| formula | space group | system | experiment | method | result |
|---|---|---|---|---|---|
| GdCu2Si2 | I4/mmm | - | - | PBE | density 7.05 g/cc; energy above the convex hull of competing phases -135 meV/atom; atomization energy per atom 4.57 eV per atom; total DOS at the Fermi energy 0.27 per eV per atom |
| Ba2ZnGeSb | Pbcm | - | - | r²SCAN+rVV10 | density 5.32 g/cc; energy above the convex hull of competing phases 124 meV/atom; atomization energy per atom 3.36 eV per atom; total DOS at the Fermi energy 0.53 per eV per atom |
| Cs2AgVCl6 | P-3m1 | - | - | r²SCAN+rVV10 | density 3.80 g/cc; energy above the convex hull of competing phases 2 meV/atom; atomization energy per atom 3.57 eV per atom |
| BaTa2O6 | Fm-3m | - | BaTa2O6 (hexagonal, P6/mmm): density = 7.65 g/cm³ (experimental density) | r2SCAN | density 7.79 g/cc; atomization energy per atom 7.10 eV per atom |
| BiZnF6 | R-3 | - | - | r2SCAN | density 5.24 g/cc; energy above the convex hull of competing phases 36 meV/atom; atomization energy per atom 3.44 eV per atom; total DOS at the Fermi energy 0.27 per eV per atom |
| AlPO4 | Cm | - | AlPO4 (P3121): density = 2.57 g/cm³ (printed as specific gravity) | PBE | density 1.77 g/cc; atomization energy per atom 5.83 eV per atom |
| SrCu2O4 | Fmmm | no spin | - | r2SCAN | density 4.75 g/cc; atomization energy per atom 4.44 eV per atom |
| CsCd3AuTe4 | I-4m2 | - | - | r²SCAN+rVV10 | density 5.95 g/cc; atomization energy per atom 2.59 eV per atom |